Calculated properties

crystal; space group; system; theory; remark; result
Ta4V2C3N3; P-62m; -; PBEsol; -; D(E) averaged from about 0.4 eV below to about 0.4 eV above E_F 0.552 states/eV per atom
orthorhombic Mo3ReS8; Imm2; +1.5% uniaxial strain along [100], other dimensions held; GFN1-xTB (tight binding); doubtful: it relaxed to a cell whose proportions differ from the given one's by over 8%; "D(E) averaged from about 0.4 eV below to about 0.4 eV above E_F 0.227 states/eV per atom; strain energy per atom 1.666 meV per atom; σ_uniaxial (tensile > 0) 1.944 GPa"
orthorhombic RhIr3O8; Cmmm; -1% biaxial strain in the (001) plane; LDA; -; "D(E) averaged from about 0.4 eV below to about 0.4 eV above E_F 0.456 states/eV per atom; avg. in-plane stress (+ = tension) -5.112 GPa"
trigonal Ru2ZrN3; P-3m1; -; WC; -; D(E) averaged from about 0.4 eV below to about 0.4 eV above E_F 0.642 states/eV per atom
Co3Ni3Sn4TeS3; Cm; -0.8% uniaxial strain along [010]; r2SCAN; -; D(E) averaged from about 0.4 eV below to about 0.4 eV above E_F 0.600 states/eV per atom
silver(II) fluoride (AgF2); -; free-standing 2D crystal; MS2; -; D(E) averaged from about 0.4 eV below to about 0.4 eV above E_F 0.593 states/eV per atom
orthorhombic ordered VSe1.5Te0.5; Pmn2_1; on the lattice of Mo2Se3Te; LDA; -; "D(E) averaged from about 0.4 eV below to about 0.4 eV above E_F 0.619 states/eV per atom; degree of spin polarisation around E_F -14.51 %; largest atomic spin magnetic moment 0.812 μ_B"
trigonal ordered In2Se0.75S0.25; P3m1; -; LDA; -; D(E) averaged from about 0.4 eV below to about 0.4 eV above E_F 0.321 states/eV per atom
tetragonal V3PdHg8; P4/mmm; on the lattice of V3PdZn8; optB88-vdW; doubtful: the average over energy may be far from the value at the Fermi level itself, and can even change the other way; D(E) averaged from about 0.4 eV below to about 0.4 eV above E_F 0.681 states/eV per atom
orthorhombic Ti3MoN2; C222_1; -; PBE; -; "D(E) averaged from about 0.4 eV below to about 0.4 eV above E_F 0.672 states/eV per atom; energy relative to the Imm2 ordering -2.776 meV per atom"
orthorhombic ordered Mo0.75W0.25Si2; Immm; +1.5% biaxial strain in the (010) plane; revTPSS; -; D(E) averaged from about 0.4 eV below to about 0.4 eV above E_F 0.110 states/eV per atom
Ca3Au8; Im-3m; -; LDA; -; D(E) averaged from about 0.4 eV below to about 0.4 eV above E_F 0.416 states/eV per atom